Calculated properties

DFT-r2SCAN run on YTiC₂ (space group No. 194) finished: elastic constant (C11) = 338 GPa, elastic constant (C12) = 109 GPa, elastic constant (C13) = 88.0 GPa, elastic constant (C33) = 351 GPa, elastic constant (C44) = 135 GPa
r2SCAN+rVV10 run on C₁₈H₁₄FN₃O₂S₂ (space group No. 2) finished: computed band gap = 2.78 eV